## RbSrCl2Br(100) (P4/mbm), t_film = 3.8 Å
WC results
E<sub>vac</sub> − E<sub>VBM</sub>: 5.98 eV

## (100)-oriented Ti<sub>2</sub>PtSi<sub>2</sub> surface (P4/mbm, no. 127), 15.4 Å thick film
r²SCAN+SOC results
DOS within ~0.2 eV of E<sub>F</sub>: 0.620 states/eV per atom

## (110)-oriented Fe<sub>3</sub>Pt<sub>2</sub>Pd surface (P4/mmm, no. 123), 7.6 Å thick film
PBEsol+SOC results
DOS within ~0.2 eV of E<sub>F</sub>: 1.035 states/eV per atom
max. atomic spin moment m<sub>s</sub>: 3.078 μ_B
maximum absolute site-resolved orbital moment m<sub>orb</sub>: 0.118 μ_B

## CaPt<sub>6</sub>B<sub>2</sub> (P-31m, no. 162), Ca<sub>i</sub><sup>×</sup>, 27-atom supercell, referenced to the pure elements
r²SCAN+SOC results
remark: doubtful: it includes the strain energy of another functional's geometry
ΔE<sub>f</sub>: -2.66 eV

## HfV<sub>6</sub>Sn<sub>6</sub> (P6/mmm, no. 191)
PET-MAD-S 1.6 (machine-learned potential) results
volume per atom: 18.0 Å^3/atom

## (001)-oriented NiPt surface (I4<sub>1</sub>/amd, no. 141), 3.8 Å thick film
PBEsol results
magnetization M: 0.63 Bohr magnetons per atom

## Ta<sub>4</sub>VMoC<sub>4</sub> (P-1, no. 2), Zr<sub>Ta</sub> (site 2 of 2), substituted fraction x = 1/12
N12 results
DOS within ~0.4 eV of E<sub>F</sub>: 0.571 states/eV per atom

## HfSi2 (C2/c), Ni substituting for Si (next to 6 Hf and 2 Si), 1 in 20
HSE06 results
substitutional energy: -0.30 eV